Computed values

Task: estimate the r2SCAN+rVV10 result for the band of the bend of CH bonded to two C and Ru (the 6th highest in wavenumber of 8 such; one mode per cell) at the reacting site after the step Ru(chd)(CO)3 → Ru(chd)(CO)2* + CO (chd = 1,3-cyclohexadiene) on low-cristobalite SiO2(101) (single-silanol coverage: 4.9 nm⁻²) (1.6 nm² supercell) (remark: such values missed their lab check in r2SCAN+rVV10; the product may have lower forms).
Answer: ω_harm 973 cm⁻¹

Task: estimate the r2SCAN+rVV10 result for a loss peak (mostly the scissor of NH2 bonded to two Hf) in the infrared difference spectrum (after less before, reacting groups only, field normal to the surface, 20 cm-1 line width) of the step N-H* + SiMe3(NMe2) → N-SiMe3* + HNMe2 on aminated m-HfO2(001) carrying 3.8 μ2-NH2 and 3.8 μ2-OH per nm² (1.1 nm² supercell) (remark: such values missed their lab check in r2SCAN+rVV10; the product may have lower forms).
Answer: ω_harm 1558 cm⁻¹

Task: estimate the PBEsol at r2SCAN's lattice result for a Be interstitial defect (Be_i) in GaN (gallium nitride) (charge +2, C3v symmetry, local vibrational mode: the 2nd highest of 3, in a phonon gap) (remark: its lab check passed, but had no case like this).
Answer: harmonic vibrational wavenumber 467 cm⁻¹

Q: What does r2SCAN+rVV10 give for the band of the antisymmetric N-H stretch of NH2 bonded to Hf (the higher in wavenumber of 2 such; one mode per cell) at the reacting site after the step N-HfCl2(NH2)* + NH3 → N-HfCl(NH2)2* + HCl (earlier: HfCl4 binds at N-H and loses Cl as HCl, then NH3 replaces the grafted group's Cl with NH2, releasing HCl) on β-Si3N4(0001) with 6.0 NH2/nm² and 6.0 NH/nm² (1.5 nm² supercell) (remark: such values missed their lab check in r2SCAN+rVV10; the product may have lower forms)?
A: The ω_harm is 3583 cm⁻¹, the ν_anh (Morse estimate) is 3423 cm⁻¹ and the harmonic wavenumber after deuteration (H → D) is 2639 cm⁻¹.